First-principles data

1. C4H3N3 in Pc, +4.5% uniaxial strain along [001]: DD-r²SCANH computed Eg 7.31 eV
2. SrZrSeO6 in P312: HSE computed Eg 3.92 eV
3. Zr2V3Cr in R-3m: rev-vdW-DF2+SOC computed Eg 0.00 eV
4. Ge2Si3C7 in Amm2: optPBE-vdW computed Eg 0.00 eV